Relaxed structures from a DFT study of the reaction SnH3* + H* → SnH2* + H2(g) (elimination from an adsorbed fragment; the group's H leaves with the other site's H) at the two atoms of one dimer (Si-SnH3 and Si-H) on otherwise H-covered Si(001)-2×1

They can include metastable forms, forms that only their symmetry keeps from distorting, and reference structures, such as a clean host or a free molecule. Many lattices were held, and may come from another functional. Learned potentials proposed many of the starting structures, and made any amorphous part.

A slab (50 H, 112 Si and 1 Sn atoms), relaxed in r2SCAN+rVV10 with the first 64 atoms held:
163
Lattice="15.3748 0 0 0 15.3748 0 0 0 25" pbc="T T F"
H 1.922 0.789 6
H 5.766 0.789 6
H 9.609 0.789 6
H 13.453 0.789 6
H 1.922 3.055 6
H 5.766 3.055 6
H 9.609 3.055 6
H 13.453 3.055 6
H 1.922 4.633 6
H 5.766 4.633 6
H 9.609 4.633 6
H 13.453 4.633 6
H 1.922 6.899 6
H 5.766 6.899 6
H 9.609 6.899 6
H 13.453 6.899 6
H 1.922 8.476 6
H 5.766 8.476 6
H 9.609 8.476 6
H 13.453 8.476 6
H 1.922 10.742 6
H 5.766 10.742 6
H 9.609 10.742 6
H 13.453 10.742 6
H 1.922 12.32 6
H 5.766 12.32 6
H 9.609 12.32 6
H 13.453 12.32 6
H 1.922 14.586 6
H 5.766 14.586 6
H 9.609 14.586 6
H 13.453 14.586 6
Si 1.922 1.922 6.968
Si 5.766 1.922 6.968
Si 9.609 1.922 6.968
Si 13.453 1.922 6.968
Si 1.922 5.766 6.968
Si 5.766 5.766 6.968
Si 9.609 5.766 6.968
Si 13.453 5.766 6.968
Si 1.922 9.609 6.968
Si 5.766 9.609 6.968
Si 9.609 9.609 6.968
Si 13.453 9.609 6.968
Si 1.922 13.453 6.968
Si 5.766 13.453 6.968
Si 9.609 13.453 6.968
Si 13.453 13.453 6.968
Si 0 1.922 8.327
Si 3.844 1.922 8.327
Si 7.687 1.922 8.327
Si 11.531 1.922 8.327
Si 0 5.766 8.327
Si 3.844 5.766 8.327
Si 7.687 5.766 8.327
Si 11.531 5.766 8.327
Si 0 9.609 8.327
Si 3.844 9.609 8.327
Si 7.687 9.609 8.327
Si 11.531 9.609 8.327
Si 0 13.453 8.327
Si 3.844 13.453 8.327
Si 7.687 13.453 8.327
Si 11.531 13.453 8.327
Si 3.875 0 9.681
Si 7.654 0 9.682
Si 11.563 -0.001 9.682
Si 15.341 0 9.682
Si 3.875 3.844 9.683
Si 7.654 3.844 9.681
Si 11.565 3.843 9.68
Si 15.342 3.843 9.681
Si 3.876 7.688 9.682
Si 7.654 7.688 9.682
Si 11.564 7.687 9.681
Si 15.343 7.687 9.682
Si 3.876 11.531 9.683
Si 7.654 11.531 9.682
Si 11.564 11.531 9.681
Si 15.342 11.531 9.682
Si 1.921 0.001 10.954
Si 9.609 0 10.954
Si 1.921 3.844 10.954
Si 9.61 3.84 10.951
Si 1.922 7.687 10.956
Si 9.609 7.688 10.953
Si 1.922 11.53 10.954
Si 9.609 11.533 10.952
Si 5.764 0 11.121
Si 13.451 0 11.124
Si 5.764 3.845 11.123
Si 13.453 3.841 11.119
Si 5.765 7.689 11.122
Si 13.453 7.687 11.121
Si 5.765 11.53 11.124
Si 13.453 11.532 11.12
Si 1.919 1.922 12.269
Si 9.609 1.922 12.269
Si 1.922 5.765 12.27
Si 9.611 5.762 12.262
Si 1.923 9.61 12.27
Si 9.611 9.612 12.266
Si 1.92 13.453 12.268
Si 9.609 13.453 12.268
Si 5.762 1.921 12.522
Si 13.448 1.923 12.525
Si 5.764 5.768 12.524
Si 13.455 5.763 12.518
Si 5.766 9.608 12.527
Si 13.454 9.611 12.52
Si 5.764 13.453 12.523
Si 13.45 13.453 12.525
Si 0.107 1.922 13.762
Si 3.731 1.923 13.763
Si 7.794 1.92 13.758
Si 11.418 1.924 13.767
Si 0.108 5.764 13.76
Si 3.733 5.766 13.765
Si 7.801 5.764 13.754
Si 11.422 5.759 13.753
Si 0.109 9.61 13.761
Si 3.733 9.61 13.765
Si 7.802 9.607 13.761
Si 11.424 9.615 13.756
Si 0.107 13.453 13.761
Si 3.732 13.454 13.762
Si 7.796 13.452 13.758
Si 11.418 13.454 13.765
Si 0.714 0 14.979
Si 3.122 0 14.98
Si 8.4 -0.001 14.978
Si 10.807 0 14.982
Si 0.714 3.844 14.98
Si 3.123 3.844 14.981
Si 8.398 3.843 14.975
Si 10.805 3.848 14.983
Si 0.713 7.687 14.976
Si 3.119 7.687 14.98
Si 8.415 7.682 14.978
Si 10.82 7.686 14.96
Si 0.714 11.531 14.979
Si 3.123 11.533 14.98
Si 8.403 11.531 14.979
Si 10.81 11.532 14.982
H 3.655 0 16.374
H 7.864 -0.001 16.371
H 11.339 -0.001 16.377
H 0.179 3.844 16.373
H 3.655 3.844 16.376
H 7.859 3.843 16.368
H 11.325 3.866 16.382
H 0.179 7.687 16.37
H 3.64 7.687 16.377
H 11.347 7.685 16.358
H 0.18 11.53 16.373
H 3.653 11.537 16.375
H 7.865 11.533 16.371
H 11.343 11.53 16.376
H 0.181 15.373 16.373
Sn 7.678 7.658 17.438
H 5.973 7.694 17.588
H 8.261 6.253 18.227
H 8.33 9.023 18.242

A slab (50 H, 112 Si and 1 Sn atoms), relaxed in r2SCAN+rVV10 with the first 64 atoms held:
163
Lattice="15.3748 0 0 0 15.3748 0 0 0 25" pbc="T T F"
H 1.922 0.789 6
H 5.766 0.789 6
H 9.609 0.789 6
H 13.453 0.789 6
H 1.922 3.055 6
H 5.766 3.055 6
H 9.609 3.055 6
H 13.453 3.055 6
H 1.922 4.633 6
H 5.766 4.633 6
H 9.609 4.633 6
H 13.453 4.633 6
H 1.922 6.899 6
H 5.766 6.899 6
H 9.609 6.899 6
H 13.453 6.899 6
H 1.922 8.476 6
H 5.766 8.476 6
H 9.609 8.476 6
H 13.453 8.476 6
H 1.922 10.742 6
H 5.766 10.742 6
H 9.609 10.742 6
H 13.453 10.742 6
H 1.922 12.32 6
H 5.766 12.32 6
H 9.609 12.32 6
H 13.453 12.32 6
H 1.922 14.586 6
H 5.766 14.586 6
H 9.609 14.586 6
H 13.453 14.586 6
Si 1.922 1.922 6.968
Si 5.766 1.922 6.968
Si 9.609 1.922 6.968
Si 13.453 1.922 6.968
Si 1.922 5.766 6.968
Si 5.766 5.766 6.968
Si 9.609 5.766 6.968
Si 13.453 5.766 6.968
Si 1.922 9.609 6.968
Si 5.766 9.609 6.968
Si 9.609 9.609 6.968
Si 13.453 9.609 6.968
Si 1.922 13.453 6.968
Si 5.766 13.453 6.968
Si 9.609 13.453 6.968
Si 13.453 13.453 6.968
Si 0 1.922 8.327
Si 3.844 1.922 8.327
Si 7.687 1.922 8.327
Si 11.531 1.922 8.327
Si 0 5.766 8.327
Si 3.844 5.766 8.327
Si 7.687 5.766 8.327
Si 11.531 5.766 8.327
Si 0 9.609 8.327
Si 3.844 9.609 8.327
Si 7.687 9.609 8.327
Si 11.531 9.609 8.327
Si 0 13.453 8.327
Si 3.844 13.453 8.327
Si 7.687 13.453 8.327
Si 11.531 13.453 8.327
Si 3.877 0 9.683
Si 7.655 0 9.683
Si 11.564 0 9.683
Si 15.342 0 9.683
Si 3.877 3.844 9.682
Si 7.655 3.843 9.681
Si 11.565 3.843 9.68
Si 15.342 3.844 9.683
Si 3.876 7.687 9.682
Si 7.655 7.687 9.681
Si 11.564 7.687 9.681
Si 15.342 7.687 9.682
Si 3.877 11.531 9.682
Si 7.655 11.532 9.681
Si 11.565 11.532 9.68
Si 15.342 11.531 9.683
Si 9.611 3.842 10.95
Si 1.922 0 10.956
Si 9.609 0 10.957
Si 1.922 3.843 10.954
Si 1.922 7.687 10.954
Si 9.61 7.688 10.952
Si 1.922 11.531 10.954
Si 9.611 11.533 10.95
Si 5.765 0 11.123
Si 13.452 0 11.124
Si 5.766 3.843 11.122
Si 13.452 3.844 11.122
Si 5.766 7.687 11.121
Si 13.452 7.687 11.122
Si 5.766 11.531 11.122
Si 13.452 11.531 11.122
Si 1.922 1.922 12.27
Si 9.609 1.923 12.269
Si 1.922 5.765 12.268
Si 9.609 5.763 12.262
Si 1.923 9.609 12.268
Si 9.61 9.612 12.262
Si 1.922 13.452 12.27
Si 9.609 13.452 12.27
Si 5.765 1.922 12.525
Si 13.452 1.923 12.525
Si 5.762 5.767 12.521
Si 13.449 5.766 12.523
Si 5.762 9.608 12.521
Si 13.449 9.609 12.523
Si 5.765 13.452 12.525
Si 13.452 13.452 12.525
Si 7.797 5.766 13.749
Si 7.797 9.609 13.749
Si 0.11 1.923 13.762
Si 3.734 1.923 13.764
Si 7.796 1.923 13.762
Si 11.42 1.923 13.763
Si 0.108 5.764 13.758
Si 3.733 5.766 13.763
Si 11.415 5.765 13.763
Si 0.108 9.61 13.758
Si 3.733 9.609 13.763
Si 11.416 9.61 13.763
Si 0.11 13.452 13.762
Si 3.734 13.452 13.764
Si 7.796 13.452 13.763
Si 11.42 13.452 13.763
Si 0.716 0 14.979
Si 3.124 0 14.981
Si 8.404 0 14.98
Si 10.811 0 14.98
Si 0.718 3.845 14.98
Si 3.127 3.846 14.982
Si 8.401 3.848 14.977
Si 10.809 3.843 14.984
Si 0.71 7.687 14.974
Si 3.118 7.687 14.979
Si 8.382 7.688 14.98
Si 10.794 7.687 14.979
Si 0.718 11.53 14.98
Si 3.126 11.529 14.982
Si 8.402 11.527 14.977
Si 10.81 11.532 14.983
H 0.182 0 16.373
H 3.656 0 16.375
H 7.87 0 16.374
H 11.345 0 16.374
H 0.181 3.846 16.373
H 11.336 3.842 16.381
H 3.667 3.856 16.374
H 7.87 3.851 16.373
H 0.177 7.687 16.369
H 3.637 7.687 16.379
H 11.323 7.688 16.375
H 0.181 11.528 16.373
H 3.665 11.521 16.375
H 7.87 11.524 16.373
H 11.336 11.534 16.381
Sn 7.285 7.67 17.314
H 6.334 6.256 17.49
H 6.255 9.027 17.503
H 8.45 7.698 18.568

A slab (50 H, 112 Si and 1 Sn atoms), relaxed in r2SCAN+rVV10 with the first 64 atoms held:
163
Lattice="15.3748 0 0 0 15.3748 0 0 0 25" pbc="T T F"
H 1.922 0.789 6
H 5.766 0.789 6
H 9.609 0.789 6
H 13.453 0.789 6
H 1.922 3.055 6
H 5.766 3.055 6
H 9.609 3.055 6
H 13.453 3.055 6
H 1.922 4.633 6
H 5.766 4.633 6
H 9.609 4.633 6
H 13.453 4.633 6
H 1.922 6.899 6
H 5.766 6.899 6
H 9.609 6.899 6
H 13.453 6.899 6
H 1.922 8.476 6
H 5.766 8.476 6
H 9.609 8.476 6
H 13.453 8.476 6
H 1.922 10.742 6
H 5.766 10.742 6
H 9.609 10.742 6
H 13.453 10.742 6
H 1.922 12.32 6
H 5.766 12.32 6
H 9.609 12.32 6
H 13.453 12.32 6
H 1.922 14.586 6
H 5.766 14.586 6
H 9.609 14.586 6
H 13.453 14.586 6
Si 1.922 1.922 6.968
Si 5.766 1.922 6.968
Si 9.609 1.922 6.968
Si 13.453 1.922 6.968
Si 1.922 5.766 6.968
Si 5.766 5.766 6.968
Si 9.609 5.766 6.968
Si 13.453 5.766 6.968
Si 1.922 9.609 6.968
Si 5.766 9.609 6.968
Si 9.609 9.609 6.968
Si 13.453 9.609 6.968
Si 1.922 13.453 6.968
Si 5.766 13.453 6.968
Si 9.609 13.453 6.968
Si 13.453 13.453 6.968
Si 0 1.922 8.327
Si 3.844 1.922 8.327
Si 7.687 1.922 8.327
Si 11.531 1.922 8.327
Si 0 5.766 8.327
Si 3.844 5.766 8.327
Si 7.687 5.766 8.327
Si 11.531 5.766 8.327
Si 0 9.609 8.327
Si 3.844 9.609 8.327
Si 7.687 9.609 8.327
Si 11.531 9.609 8.327
Si 0 13.453 8.327
Si 3.844 13.453 8.327
Si 7.687 13.453 8.327
Si 11.531 13.453 8.327
Si 3.876 0 9.682
Si 7.654 0 9.682
Si 11.563 0 9.682
Si 15.342 0 9.682
Si 3.876 3.844 9.682
Si 7.652 3.844 9.681
Si 11.564 3.842 9.679
Si 15.343 3.844 9.683
Si 3.877 7.687 9.683
Si 7.656 7.687 9.685
Si 11.563 7.687 9.682
Si 15.343 7.687 9.683
Si 3.876 11.531 9.682
Si 7.653 11.531 9.681
Si 11.565 11.532 9.679
Si 15.343 11.531 9.683
Si 9.61 3.839 10.948
Si 9.61 11.535 10.948
Si 1.922 0 10.955
Si 9.608 0 10.954
Si 1.922 3.844 10.955
Si 1.923 7.687 10.956
Si 9.612 7.687 10.959
Si 1.923 11.53 10.955
Si 5.765 0 11.123
Si 13.452 0 11.121
Si 5.764 3.844 11.124
Si 13.451 3.842 11.12
Si 5.766 7.687 11.125
Si 13.452 7.687 11.121
Si 5.764 11.53 11.124
Si 13.452 11.533 11.12
Si 1.922 1.922 12.269
Si 9.608 1.922 12.266
Si 1.925 5.765 12.271
Si 9.611 5.761 12.265
Si 1.925 9.609 12.271
Si 9.612 9.614 12.265
Si 1.922 13.452 12.269
Si 9.607 13.452 12.266
Si 5.763 1.922 12.524
Si 13.451 1.921 12.523
Si 5.761 5.766 12.527
Si 13.453 5.764 12.519
Si 5.761 9.609 12.527
Si 13.454 9.611 12.52
Si 5.763 13.452 12.525
Si 13.451 13.453 12.523
Si 0.108 1.922 13.76
Si 3.732 1.923 13.764
Si 7.796 1.923 13.76
Si 11.419 1.921 13.76
Si 0.108 5.763 13.757
Si 3.733 5.768 13.772
Si 7.799 5.757 13.752
Si 11.427 5.759 13.762
Si 0.108 9.611 13.757
Si 3.733 9.607 13.772
Si 7.799 9.618 13.751
Si 11.427 9.616 13.763
Si 0.108 13.452 13.76
Si 3.732 13.452 13.764
Si 7.796 13.452 13.761
Si 11.419 13.455 13.759
Si 10.785 7.688 14.932
Si 0.715 0 14.978
Si 3.122 0 14.98
Si 8.402 0 14.978
Si 10.81 0 14.978
Si 0.715 3.844 14.979
Si 3.123 3.844 14.984
Si 8.405 3.842 14.982
Si 10.812 3.84 14.981
Si 0.703 7.687 14.973
Si 3.109 7.687 14.987
Si 8.389 7.688 14.967
Si 0.715 11.531 14.979
Si 3.124 11.531 14.984
Si 8.405 11.532 14.982
Si 10.812 11.536 14.98
H 0.18 0 16.371
H 3.654 0 16.374
H 7.868 0 16.371
H 11.345 0 16.372
H 0.178 3.844 16.371
H 3.656 3.843 16.378
H 7.871 3.846 16.376
H 11.345 3.84 16.375
H 0.162 7.687 16.364
H 3.612 7.688 16.39
H 0.178 11.53 16.372
H 3.656 11.532 16.378
H 7.875 11.524 16.378
H 11.346 11.538 16.374
H 6.01 6.314 17.186
Sn 7.055 7.696 17.18
H 5.999 9.069 17.164
H 11.012 7.594 18.355
H 10.492 7.576 18.889

A slab (48 H, 112 Si and 1 Sn atoms), relaxed in r2SCAN+rVV10 with the first 64 atoms held:
161
Lattice="15.3748 0 0 0 15.3748 0 0 0 25" pbc="T T F"
H 1.922 0.789 6
H 5.766 0.789 6
H 9.609 0.789 6
H 13.453 0.789 6
H 1.922 3.055 6
H 5.766 3.055 6
H 9.609 3.055 6
H 13.453 3.055 6
H 1.922 4.633 6
H 5.766 4.633 6
H 9.609 4.633 6
H 13.453 4.633 6
H 1.922 6.899 6
H 5.766 6.899 6
H 9.609 6.899 6
H 13.453 6.899 6
H 1.922 8.476 6
H 5.766 8.476 6
H 9.609 8.476 6
H 13.453 8.476 6
H 1.922 10.742 6
H 5.766 10.742 6
H 9.609 10.742 6
H 13.453 10.742 6
H 1.922 12.32 6
H 5.766 12.32 6
H 9.609 12.32 6
H 13.453 12.32 6
H 1.922 14.586 6
H 5.766 14.586 6
H 9.609 14.586 6
H 13.453 14.586 6
Si 1.922 1.922 6.968
Si 5.766 1.922 6.968
Si 9.609 1.922 6.968
Si 13.453 1.922 6.968
Si 1.922 5.766 6.968
Si 5.766 5.766 6.968
Si 9.609 5.766 6.968
Si 13.453 5.766 6.968
Si 1.922 9.609 6.968
Si 5.766 9.609 6.968
Si 9.609 9.609 6.968
Si 13.453 9.609 6.968
Si 1.922 13.453 6.968
Si 5.766 13.453 6.968
Si 9.609 13.453 6.968
Si 13.453 13.453 6.968
Si 0 1.922 8.327
Si 3.844 1.922 8.327
Si 7.687 1.922 8.327
Si 11.531 1.922 8.327
Si 0 5.766 8.327
Si 3.844 5.766 8.327
Si 7.687 5.766 8.327
Si 11.531 5.766 8.327
Si 0 9.609 8.327
Si 3.844 9.609 8.327
Si 7.687 9.609 8.327
Si 11.531 9.609 8.327
Si 0 13.453 8.327
Si 3.844 13.453 8.327
Si 7.687 13.453 8.327
Si 11.531 13.453 8.327
Si 3.876 0 9.683
Si 7.653 0 9.682
Si 11.563 0 9.683
Si 15.342 0 9.683
Si 3.876 3.843 9.681
Si 7.653 3.844 9.682
Si 11.565 3.842 9.68
Si 15.342 3.844 9.683
Si 3.877 7.687 9.682
Si 7.656 7.687 9.684
Si 11.565 7.687 9.681
Si 15.343 7.688 9.683
Si 3.876 11.531 9.681
Si 7.654 11.531 9.682
Si 11.566 11.532 9.679
Si 15.342 11.531 9.683
Si 9.611 3.838 10.949
Si 9.612 11.536 10.948
Si 1.921 -0.001 10.955
Si 9.607 -0.001 10.954
Si 1.922 3.845 10.954
Si 1.923 7.687 10.956
Si 9.613 7.687 10.955
Si 1.922 11.53 10.955
Si 5.764 0 11.123
Si 13.452 0 11.122
Si 5.763 3.842 11.121
Si 13.451 3.842 11.122
Si 5.765 7.687 11.123
Si 13.453 7.687 11.122
Si 5.764 11.532 11.121
Si 13.452 11.533 11.122
Si 1.92 1.922 12.267
Si 9.606 1.921 12.267
Si 1.924 5.765 12.27
Si 9.613 5.762 12.262
Si 1.924 9.609 12.271
Si 9.614 9.612 12.262
Si 1.921 13.451 12.269
Si 9.607 13.452 12.267
Si 5.762 1.922 12.524
Si 13.451 1.921 12.523
Si 5.759 5.764 12.522
Si 13.453 5.764 12.522
Si 5.759 9.61 12.522
Si 13.454 9.61 12.521
Si 5.762 13.452 12.524
Si 13.451 13.453 12.523
Si 7.796 5.756 13.744
Si 7.797 9.617 13.743
Si 0.108 1.921 13.76
Si 3.731 1.922 13.762
Si 7.793 1.921 13.76
Si 11.418 1.92 13.759
Si 0.109 5.763 13.759
Si 3.733 5.766 13.769
Si 11.425 5.757 13.763
Si 0.108 9.61 13.758
Si 3.734 9.608 13.77
Si 11.425 9.616 13.763
Si 0.108 13.452 13.761
Si 3.731 13.451 13.763
Si 7.794 13.451 13.76
Si 11.418 13.453 13.76
Si 10.782 7.687 14.931
Si 0.715 -0.001 14.978
Si 3.123 0 14.979
Si 10.809 -0.001 14.978
Si 0.716 3.843 14.979
Si 3.124 3.843 14.983
Si 8.4 3.843 14.977
Si 10.807 3.837 14.98
Si 0.709 7.687 14.974
Si 3.115 7.687 14.984
Si 8.386 7.687 14.956
Si 0.715 11.53 14.979
Si 3.123 11.531 14.984
Si 8.401 11.529 14.978
Si 10.809 11.535 14.981
Si 8.402 15.373 14.978
H 0.18 -0.001 16.372
H 3.656 0.001 16.373
H 11.344 0 16.371
H 0.179 3.843 16.371
H 3.658 3.841 16.377
H 11.341 3.839 16.374
H 7.865 3.851 16.37
H 0.174 7.686 16.368
H 3.627 7.686 16.385
H 0.178 11.53 16.372
H 3.656 11.534 16.379
H 7.863 11.519 16.37
H 11.342 11.533 16.375
H 7.868 15.372 16.371
H 6.052 6.305 17.233
Sn 7.091 7.69 17.19
H 6.039 9.066 17.217

A slab (48 H, 112 Si and 1 Sn atoms), relaxed in r2SCAN+rVV10 with the first 64 atoms held:
161
Lattice="15.3748 0 0 0 15.3748 0 0 0 25" pbc="T T F"
H 1.922 0.789 6
H 5.766 0.789 6
H 9.609 0.789 6
H 13.453 0.789 6
H 1.922 3.055 6
H 5.766 3.055 6
H 9.609 3.055 6
H 13.453 3.055 6
H 1.922 4.633 6
H 5.766 4.633 6
H 9.609 4.633 6
H 13.453 4.633 6
H 1.922 6.899 6
H 5.766 6.899 6
H 9.609 6.899 6
H 13.453 6.899 6
H 1.922 8.476 6
H 5.766 8.476 6
H 9.609 8.476 6
H 13.453 8.476 6
H 1.922 10.742 6
H 5.766 10.742 6
H 9.609 10.742 6
H 13.453 10.742 6
H 1.922 12.32 6
H 5.766 12.32 6
H 9.609 12.32 6
H 13.453 12.32 6
H 1.922 14.586 6
H 5.766 14.586 6
H 9.609 14.586 6
H 13.453 14.586 6
Si 1.922 1.922 6.968
Si 5.766 1.922 6.968
Si 9.609 1.922 6.968
Si 13.453 1.922 6.968
Si 1.922 5.766 6.968
Si 5.766 5.766 6.968
Si 9.609 5.766 6.968
Si 13.453 5.766 6.968
Si 1.922 9.609 6.968
Si 5.766 9.609 6.968
Si 9.609 9.609 6.968
Si 13.453 9.609 6.968
Si 1.922 13.453 6.968
Si 5.766 13.453 6.968
Si 9.609 13.453 6.968
Si 13.453 13.453 6.968
Si 0 1.922 8.327
Si 3.844 1.922 8.327
Si 7.687 1.922 8.327
Si 11.531 1.922 8.327
Si 0 5.766 8.327
Si 3.844 5.766 8.327
Si 7.687 5.766 8.327
Si 11.531 5.766 8.327
Si 0 9.609 8.327
Si 3.844 9.609 8.327
Si 7.687 9.609 8.327
Si 11.531 9.609 8.327
Si 0 13.453 8.327
Si 3.844 13.453 8.327
Si 7.687 13.453 8.327
Si 11.531 13.453 8.327
Si 3.876 0 9.683
Si 7.654 0 9.683
Si 11.563 0 9.682
Si 15.341 0 9.682
Si 3.875 3.843 9.68
Si 7.653 3.842 9.679
Si 11.565 3.842 9.679
Si 15.342 3.843 9.681
Si 3.878 7.687 9.684
Si 7.659 7.687 9.688
Si 11.558 7.687 9.688
Si 15.339 7.687 9.684
Si 3.875 11.532 9.68
Si 7.653 11.532 9.679
Si 11.565 11.532 9.679
Si 15.343 11.532 9.68
Si 9.609 3.84 10.945
Si 9.61 11.534 10.945
Si 1.922 -0.001 10.954
Si 9.609 0 10.955
Si 1.922 3.844 10.953
Si 1.921 7.687 10.953
Si 9.609 7.687 10.974
Si 1.922 11.531 10.953
Si 5.765 -0.001 11.123
Si 13.452 0 11.122
Si 5.764 3.84 11.117
Si 13.453 3.841 11.118
Si 5.768 7.686 11.127
Si 13.448 7.687 11.127
Si 5.764 11.533 11.118
Si 13.454 11.534 11.118
Si 1.921 1.922 12.266
Si 9.608 1.923 12.265
Si 1.921 5.765 12.267
Si 9.609 5.751 12.273
Si 1.921 9.609 12.267
Si 9.609 9.623 12.274
Si 1.921 13.452 12.268
Si 9.609 13.45 12.265
Si 5.763 1.922 12.523
Si 13.451 1.921 12.522
Si 5.76 5.757 12.521
Si 13.454 5.758 12.523
Si 5.76 9.616 12.521
Si 13.455 9.616 12.521
Si 5.764 13.452 12.523
Si 13.452 13.452 12.522
Si 0.108 1.921 13.759
Si 3.732 1.921 13.761
Si 7.796 1.918 13.759
Si 11.419 1.919 13.759
Si 7.79 5.732 13.758
Si 11.425 5.732 13.761
Si 0.109 5.764 13.761
Si 3.731 5.764 13.761
Si 0.109 9.609 13.76
Si 3.731 9.609 13.761
Si 7.79 9.642 13.758
Si 11.426 9.641 13.76
Si 0.109 13.452 13.759
Si 3.733 13.451 13.761
Si 7.797 13.454 13.758
Si 11.419 13.454 13.759
Si 8.392 7.686 14.896
Si 10.821 7.687 14.899
Si 0.715 -0.001 14.977
Si 3.123 -0.001 14.978
Si 8.404 -0.001 14.976
Si 10.811 -0.001 14.976
Si 0.716 3.842 14.978
Si 3.123 3.843 14.979
Si 8.403 3.828 14.993
Si 10.81 3.827 14.994
Si 0.715 7.686 14.978
Si 3.124 7.687 14.978
Si 0.716 11.53 14.978
Si 3.123 11.53 14.979
Si 8.404 11.546 14.993
Si 10.811 11.546 14.995
H 0.181 -0.001 16.371
H 3.656 0 16.372
H 11.347 0.001 16.369
H 0.18 3.842 16.371
H 3.659 3.843 16.373
H 7.863 3.83 16.385
H 11.349 3.829 16.386
H 0.181 7.686 16.372
H 3.659 7.687 16.372
H 0.18 11.531 16.371
H 3.658 11.53 16.373
H 7.862 11.543 16.384
H 11.35 11.544 16.387
H 7.869 15.372 16.369
Sn 9.601 7.687 17.166
H 9.605 6.269 18.12
H 9.602 9.11 18.113
